First-principles data

Within r2SCAN+rVV10, a-TaSiOx (Ta:Si = 77:23) (remark: a learned potential made the glass; this method failed its lab check; its conductivities tend to be low) is found to have a Allen-Feldman thermal conductivity (600 K) of 0.754 W/(m K).
Within r2SCAN+rVV10, a-B0.53Mg0.47Ox (remark: a learned potential made the glass) is found to have a harmonic heat capacity (100 K) of 0.317 J/(g K), a harmonic heat capacity (150 K) of 0.510 J/(g K), a harmonic heat capacity (200 K) of 0.669 J/(g K), a harmonic heat capacity (250 K) of 0.800 J/(g K), a harmonic heat capacity (300 K) of 0.906 J/(g K) and a harmonic heat capacity (400 K) of 1.07 J/(g K).